Task: estimate the DFT (r2SCAN) result for Sb migration by the interstitial mechanism in C in Fd-3m (path: the lowest for long-range travel, charge 0) (remark: a rival form or path lies close; this method missed its lab check).
Answer: lowest principal value of the saddle's elastic dipole less the ground state's orientation average (positive if it expands the crystal) -41.0 eV, middle principal value of the saddle's elastic dipole less the ground state's orientation average (positive if it expands the crystal) -2.2 eV and highest principal value of the saddle's elastic dipole less the ground state's orientation average (positive if it expands the crystal) 53.5 eV

Task: estimate the DFT (r2SCAN) result for diffusion of the Cl_O-Va_O complex in theta-aluminum oxide (path: the lowest for long-range travel along one line, charge +3) (remark: not checked against measurements).
Answer: lowest principal value of the saddle's elastic dipole less the ground state's orientation average (positive if it expands the crystal) -13.2 eV, middle principal value of the saddle's elastic dipole less the ground state's orientation average (positive if it expands the crystal) 7.3 eV and highest principal value of the saddle's elastic dipole less the ground state's orientation average (positive if it expands the crystal) 15.0 eV

Q: What does DFT (r2SCAN) give for sulfur interstitial migration in ferroelectric orthorhombic hafnia (path: the lowest for long-range travel along one line, charge +2) (remark: a rival form or path lies close; not checked against measurements)?
A: The lowest principal value of the saddle's elastic dipole less the ground state's orientation average (positive if it expands the crystal) is -5.5 eV, the middle principal value of the saddle's elastic dipole less the ground state's orientation average (positive if it expands the crystal) is 2.4 eV and the highest principal value of the saddle's elastic dipole less the ground state's orientation average (positive if it expands the crystal) is 19.6 eV.